* ZnH₂O₂, freestanding sheet: HSE06@PBE EA 1.39 eV
* Pb3SeTe2 (I4/mmm), (110) surface, 6.3 Å film: AM05 EA 3.34 eV
* monoclinic CoFeLi₂O₄ (No. 12), (0 1 0) slab, d_slab = 5.6 Å: PBE+U (remark: doubtful) EA 4.48 eV
* wulfenite (MoPbO₄), (0 0 1) slab, d_slab = 9.2 Å: RPBE EA 4.23 eV
* Sn2GeSi (R3m), (11-20) surface, 4.3 Å film, hydrogen-capped: PBE+D3 EA 3.02 eV
* tetragonal HfO₂, (1 0 0) slab, d_slab = 7.1 Å: PBE EA 2.22 eV [experiment: HfO2 (phase not stated): electron affinity = 2.5 eV]
* α-quartz GeO₂, (0001) slab, d_slab = 11.2 Å: PBE EA 4.99 eV
* monoclinic Ge₂SSe (No. 11), freestanding sheet, 1L: PBE EA 3.32 eV
* MoWS₄, neutral tungsten-on-molybdenum antisite defect in a sheet, periodic cell with 36 atoms: PBE EA 4.14 eV
* monoclinic RbGeCl₃ (No. 11), (1 0 0) slab, d_slab = 21.9 Å: PBE+D3(BJ) EA 1.91 eV
* tetragonal VScSr₂O₆ (No. 87), (1 0 0) slab, d_slab = 11.1 Å: LDA EA 4.44 eV
* tetragonal AlInAg₂Se₄ (No. 82), (1 0 0) slab, d_slab = 9.0 Å: PBEsol EA 5.10 eV
* 3C-SiC (F-43m), (110) surface, 9.2 Å film, hydrogen-capped: PBEsol EA 3.18 eV
* Ge5Si (Imm2), (010) surface, 12.1 Å film, hydrogen-capped: PBE EA 3.75 eV
* orthorhombic AlGa₂As₃ (No. 44), (1 0 0) slab, d_slab = 10.2 Å: HSE06@PBE EA 3.94 eV
* cubic K₂SiF₆ (No. 225), (1 1 0) slab, d_slab = 5.7 Å: PBE EA 1.48 eV
* hexagonal AlY₂ScO₆ (No. 187), (11-20) slab, d_slab = 3.5 Å: HSEsol EA 1.93 eV
* rhombohedral NiBr₂ (No. 166), freestanding sheet, number of layers: 2: r2SCAN+rVV10 EA 4.86 eV
* monoclinic Al₃NPSb (No. 8), (0 1 0) slab, d_slab = 5.4 Å: r²SCAN EA 4.53 eV
* marcasite-type OsP₂, (0 1 0) slab, d_slab = 14.7 Å: WC EA 4.91 eV
* GeSiO4 (Pmn21), (100) surface, 4.2 Å film: PBEsol EA 6.92 eV
* rhombohedral CdCl₂ (No. 166), freestanding sheet, number of layers: 4: PBEsol+D3 EA 4.53 eV
* InSb, (1 1 0) slab, d_slab = 9.2 Å: revPBE EA 3.47 eV [experiment: electron affinity = 4.59 eV (single crystal, (110) face, photoelectric threshold minus gap)]
* SnGe3 (P3m1), (11-20) surface, 10.4 Å film, hydrogen-capped: PBEsol EA 3.64 eV